r²SCAN predicts that AgCuSe3Ti [P21/m, No. 11] has a mean Bader basin volume (Ag) of 20.7 Å³, a mean Bader basin volume (Cu) of 13.3 Å³, a mean Bader basin volume (Ti) of 9.8 Å³ and a mean Bader basin volume (Se) of 27.6 Å³. HSE06 predicts that La2O5RaZn [I4/mcm, No. 140] has a computed band gap of 4.7 eV. r²SCAN predicts that BiGdO4 [C2/c, No. 15] has a hole mass (at 20° from c) of 2.9 m_e, a hole mass (at 20° from the normal to the bc plane) of 4.5 m_e and a hole mass (along b) of 5.3 m_e. r²SCAN gives Nb2VB6 [P6/mmm] a nearest neighbours (B–B) of 1.74 Å, a nearest neighbours (V–B) of 2.39 Å and a nearest neighbours (Nb–B) of 2.42 Å. r2SCAN+U predicts that SrTi11O20 [P-1] has a bulk over shear modulus of 1.97, a longitudinal sound speed of 7.65 km/s, a transverse sound speed of 4.21 km/s, a mean sound speed of 4.69 km/s, a Debye temperature of 625 K and a minimum lattice thermal conductivity of 1.8 W/(m K). r²SCAN gives AgLa3Ru2 [P4/mmm, No. 123] a reflectance (450 nm) of 56 %, a reflectance (550 nm) of 55 %, a reflectance (633 nm) of 54 % and a reflectance (650 nm) of 54 %. r²SCAN predicts that Sr2CaIrO6 [I4/m] has an energy above hull of 13 meV/atom, a cohesive energy of 5.34 eV/atom, a density of 6.09 g/cm³ and a formation energy with spin-orbit coupling of -2.362 eV/atom. r²SCAN predicts that Ir5V [Cmmm, No. 65] has a volume of 14 Å³ per atom. HSE06 gives SnGe2O4 [P42/mbc] a computed band gap of 2.6 eV. r²SCAN predicts that Ga2NbNi3 [P4/mmm, No. 123] has a resistivity times mean free path along worst axis of 11.3 ×10⁻¹⁶ Ω m². HSE06 gives Cl7CsK2Sn2 [Imm2, No. 44] a computed band gap of 2.8 eV. r2SCAN+rVV10 predicts that C16H12CdN6O4 [C2/c, No. 15] has a field gradient Vzz (Cd) of -3.95 ×10²¹ V/m² and a field gradient's asymmetry (Cd) of 0.43. r2SCAN+rVV10 gives AgAsGa2Se2 [I-4m2, No. 119] an electron mass (in the ab plane) of 0.065 m_e and an electron mass (along c) of 0.13 m_e. r²SCAN predicts that Ba2Zn4Ga3Ge [P-4m2] has a width of hyperbolic range of 0.00 eV and a mean interband ε2 from 800 to 2500 nm of 29. r²SCAN predicts that Au6CuSiSr2 [R-3m, No. 166] has a colour CIELAB (L*) of 78, a colour CIELAB (a*) of 6, a colour CIELAB (b*) of 0.00 and a colour CIELAB (C*) of 6. HSE06 predicts that AgPSe4 [C2/c] has a computed band gap of 1.1 eV. r²SCAN predicts that CaCu2Al10 [Fmmm] has an electrons per atom (filled shells, Cu 3d) of 9.7, a band centre from the Fermi level (filled shells, Cu 3d) of -4.20 eV, an electrons per atom (filled shells, Al 3p) of 2.3 and a band centre from the Fermi level (filled shells, Al 3p) of -4.20 eV. HSE06 gives CsNiNpSe3 [P21/m] a computed band gap of 0.0 eV. r2SCAN+rVV10 predicts that C2H8N2O3 [Pna21] has a nearest neighbours (H–N) of 1.03 Å, a nearest neighbours (C–H) of 1.09 Å and a nearest neighbours (O–N) of 1.25 Å. r2SCAN+rVV10 shifted to the HSE06 gap gives AgCl4F [C2/c, No. 15] a refractive index at long wavelengths of 1.84, an electronic permittivity of 3.38, a refractive index at 589 nm of 1.90, a birefringence at long wavelengths of 0.443, a birefringence at 589 nm of 0.513 and a Abbe number of 16. HSE06 gives GdNaTe4 [P4/nbm, No. 125] a computed least direct gap of 0.78 eV. r²SCAN gives BNb4Si [P4/mcc, No. 124] a unscreened plasma energy of free electrons of 3.62 eV, a least unscreened plasma energy over polarisations of 3.16 eV, a lowest plasmon of 20.81 eV, a sunlight absorbed by an opaque piece of 41 %, a daylight through a 10 nm film of 17 % and a width of hyperbolic range of 0.00 eV. r²SCAN predicts that CuTi2W [P4/mmm, No. 123] has a volume of 15 Å³ per atom. r2SCAN+U predicts that F6FeIn2Na [Fm-3m, No. 225] has a volume of 15 Å³ per atom.